Simulation summary

Compound & Case & Functional & Remark & ETS − E(separated reactants) [eV] & Activation barrier from the adsorbed state [eV] \\
\hline
methylated a-SiO₂ representing SiOCH, with surface densities of 2.8 nm⁻² for Si-CH₃ and 1.4 nm⁻² for OH & reaction [C5H7O2]* + MoO2Cl2 → Cl* + [C5H7O2]MoO2Cl* at a full inhibitor layer of acetylacetone (enol) (bound by Hacac + OH* → C5H7O2* + H2O; 0.7 per nm²), supercell area of 1.45 nm² & ωB97M-V//r2SCAN+rVV10 & not checked against measurements; from a constrained structure, not a true saddle; one patch of a glass that a learned potential made; the slab may have a lower form & 1.48 & 1.99 \\